Computed values

[HISS] BaMgAgGa (R3m), neutral Mg-on-Ba antisite, 32-atom cell: DOS near E_F (about ±0.4 eV) = 0.401 states/eV per atom